When a germanium-on-nitrogen substitution (Ge_N) in gallium nitride (GaN) (μ_tot(q = +1) = 2 μB, μ_tot(q = 0) = 1 μB) is calculated with r²SCAN + one-dimensional multiphonon theory with HSE06 coupling (remark: from an extrapolated curve; such values missed their lab check badly, and real capture can be far faster), the direct NMP hole capture cross section, 300 K, charge state 0 is 1.6e-15 cm². We ran HSE06 + one-dimensional multiphonon theory on fluorine in an interstitial position (F_i) in monoclinic hafnium oxide (space group P21/c) (spin-polarized, total moment 1 μB at charge state 0 and 0 μB at charge state -1, not the lowest-energy structure but a metastable one at charge state -1) (remark: depends on where the coupling is taken; such values missed their lab check badly, and real capture can be far faster) and found that its σn(T = 300 K) for direct multiphonon capture of an electron at a defect of charge 0 is 1e-23 cm², its σn(T = 450 K) for direct multiphonon capture of an electron at a defect of charge 0 is 2.3e-22 cm², its electron trapping coefficient at 300 K via direct multiphonon emission, trap charge state 0 prior to capture is 9.5e-17 cm³/s and its activation energy of the electron capture cross-section near 300 K, charge state 0 is 0.20 eV. When the gallium-vacancy pair (Ga_Zn–v_O) in IGZO (InGaZnO4) (space group P2/m) (with an ordered cation distribution, O site with local environment 2 Ga + 2 Zn, mean neighbour distance 1.99 Å, net spin moment 1 μB when the charge is +2 and 0 μB when it is +1, in a metastable geometry when it is +2) is calculated with HISS + one-dimensional multiphonon theory with HSE06 coupling (remark: one charge is never the lowest (negative U); the pair isn't bound at some charges; depends on where the coupling is taken; such values missed their lab check badly, and real capture can be far faster), the direct NMP hole capture cross section, 300 K, charge state +1 is 7.4e-21 cm². When the arsenic-vacancy pair (As_Si–v_C) in 4H-silicon carbide (hh configuration (C at an h site, Si at an h site), magnetic moment 1 μB in charge state +2 and 0 μB in charge state +1) is calculated with HISS + one-dimensional multiphonon theory with HSE06 coupling (remark: other routes probably dominate; depends on where the coupling is taken; such values missed their lab check badly, and real capture can be far faster), the direct NMP hole capture cross section, 300 K, charge state +1 is 1e-21 cm². When Te on O's site in monoclinic ZrO2 (space group P21/c) (on the O site with 3 Zr neighbours at a mean 2.09 Å, net spin 0 μB at charge 0 and 1 μB at charge -1) is calculated with DD-r²SCAN + one-dimensional multiphonon theory with HSE06 coupling (remark: from an extrapolated curve; near or past the s-wave limit, so it only shows fast capture; such values missed their lab check badly, and real capture can be far faster), the σn(T = 300 K) for direct multiphonon capture of an electron at a defect of charge 0 is 8.5e-14 cm². When interstitial C in wurtzite AlN (space group P63mc) (net spin 2 μB at charge 0 and 1 μB at charge -1, in a metastable form at charge 0) is calculated with DD-r²SCAN + one-dimensional multiphonon theory with HSE06 coupling (remark: the spin is unsure; depends on where the coupling is taken; such values missed their lab check badly, and real capture can be far faster), the σn(T = 300 K) for direct multiphonon capture of an electron at a defect of charge 0 is 3.2e-19 cm². When an oxygen vacancy defect (v_O) in disilicon dinitride oxide (Si2N2O) (space group Cmc21) (μ_tot(q = 0) = 0 μB, μ_tot(q = -1) = 1 μB) is calculated with HISS + one-dimensional multiphonon theory with HSE06 coupling (remark: such values missed their lab check badly, and real capture can be far faster), the σn(T = 300 K) for direct multiphonon capture of an electron at a defect of charge 0 is 5.9e-16 cm². We ran DD-r²SCAN + one-dimensional multiphonon theory with HSE06 coupling on a platinum-on-silicon substitution (Pt_Si) in beta-silicon nitride (μ_tot(q = 0) = 0 μB, μ_tot(q = -1) = 1 μB) (remark: a lower electronic state was found; other routes probably dominate; depends on where the coupling is taken; such values missed their lab check badly, and real capture can be far faster) and found that its direct NMP hole capture cross section, 300 K, charge state -1 is 9.5e-20 cm². When Mn on Si's site in diamond cubic Si (space group Fd-3m) (net spin 4 μB at charge -1 and 5 μB at charge -2) is calculated with HISS + one-dimensional multiphonon theory with HSE06 coupling (remark: such values missed their lab check badly, and real capture can be far faster), the σn(T = 300 K) for direct multiphonon capture of an electron at a defect of charge -1 is 3.1e-18 cm². We ran HSE06 + one-dimensional multiphonon theory on the nitrogen–vacancy pair (N_Ge–v_Ge) in germanium (Ge) (μ_tot(q = -2) = 1 μB, μ_tot(q = -3) = 0 μB) (remark: depends on the cell's size; such values missed their lab check badly, and real capture can be far faster) and found that its σn(T = 300 K) for direct multiphonon capture of an electron at a defect of charge -2 is 1.3e-16 cm², its σn(T = 150 K) for direct multiphonon capture of an electron at a defect of charge -2 is 6.1e-17 cm², its σn(T = 450 K) for direct multiphonon capture of an electron at a defect of charge -2 is 1.6e-16 cm², its electron trapping coefficient at 300 K via direct multiphonon emission, trap charge state -2 prior to capture is 3.3e-09 cm³/s and its activation energy of the electron capture cross-section near 300 K, charge state -2 is 0.02 eV. When interstitial oxygen (O_i) in bixbyite indium oxide (space group Ia-3) (μ_tot(q = -1) = 1 μB, μ_tot(q = -2) = 0 μB) is calculated with HISS + one-dimensional multiphonon theory with HSE06 coupling (remark: one charge is never the lowest (negative U); the host also self-traps holes; from an extrapolated curve; other routes probably dominate; such values missed their lab check badly, and real capture can be far faster), the direct NMP hole capture cross section, 300 K, charge state -2 is 5.4e-17 cm². When a manganese-on-lanthanum substitution (Mn_La) in hexagonal lanthanum oxide (space group P-3m1) (μ_tot(q = 0) = 4 μB, μ_tot(q = -1) = 5 μB) is calculated with HSE06 + one-dimensional multiphonon theory (remark: a lower electronic state was found; the carrier changes its orbital on the way; one vibration describes it poorly; the host also self-traps holes; from an extrapolated curve; near or past the s-wave limit, so it only shows fast capture; depends on where the coupling is taken; such values missed their lab check badly, and real capture can be far faster), the direct NMP hole capture cross section, 300 K, charge state -1 is 1.5e-13 cm², the direct NMP hole capture cross section, 150 K, charge state -1 is 2.3e-13 cm², the direct NMP hole capture cross section, 450 K, charge state -1 is 1.3e-13 cm², the nonradiative hole capture coefficient at 300 K, direct multiphonon emission, for a centre initially in charge state -1 is 1.2e-06 cm³/s and the activation energy of the hole capture cross section near 300 K for charge state -1 is -0.01 eV. When ruthenium in an interstitial position (Ru_i) in alpha-alumina (space group R-3c) (μ_tot(q = +4) = 2 μB, μ_tot(q = +3) = 1 μB) is calculated with DD-r²SCAN + one-dimensional multiphonon theory with HSE06 coupling (remark: the same atoms are lower as another defect; it has rearranged away from the named sites; an unsure charge correction; the repulsion is overstated; such values missed their lab check badly, and real capture can be far faster), the direct NMP hole capture cross section, 300 K, charge state +3 is 2.1e-23 cm². When interstitial Ir in α-quartz SiO2 (space group P3221) (net spin 1 μB at charge 0 and 0 μB at charge -1) is calculated with DD-r²SCAN + one-dimensional multiphonon theory with HSE06 coupling (remark: depends on where the coupling is taken; such values missed their lab check badly, and real capture can be far faster), the σn(T = 300 K) for direct multiphonon capture of an electron at a defect of charge 0 is 2.9e-22 cm². We ran HSE06 + one-dimensional multiphonon theory on the vacancy-hydrogen pair (v_O–H_i) in zinc oxide (ZnO) (spin-polarized, total moment 1 μB at charge state +2 and 0 μB at charge state +1, not the lowest-energy structure but a metastable one at charge state +1) (remark: one charge is never the lowest (negative U); the pair isn't bound at some charges; other routes probably dominate; such values missed their lab check badly, and real capture can be far faster) and found that its direct NMP hole capture cross section, 300 K, charge state +1 is 2.4e-20 cm², its direct NMP hole capture cross section, 150 K, charge state +1 is 3.5e-21 cm², its direct NMP hole capture cross section, 450 K, charge state +1 is 5.4e-20 cm², its nonradiative hole capture coefficient at 300 K, direct multiphonon emission, for a centre initially in charge state +1 is 2.1e-13 cm³/s and its activation energy of the hole capture cross section near 300 K for charge state +1 is 0.06 eV. When an oxygen-on-phosphorus substitution (O_P) in indium phosphide (InP) (μ_tot(q = +1) = 0 μB, μ_tot(q = 0) = 1 μB) is calculated with HSE06 + one-dimensional multiphonon theory (remark: such values missed their lab check badly, and real capture can be far faster), the σn(T = 300 K) for direct multiphonon capture of an electron at a defect of charge +1 is 2e-13 cm², the σn(T = 150 K) for direct multiphonon capture of an electron at a defect of charge +1 is 3.2e-13 cm², the σn(T = 450 K) for direct multiphonon capture of an electron at a defect of charge +1 is 1.5e-13 cm², the electron trapping coefficient at 300 K via direct multiphonon emission, trap charge state +1 prior to capture is 8.4e-06 cm³/s and the activation energy of the electron capture cross-section near 300 K, charge state +1 is -0.02 eV.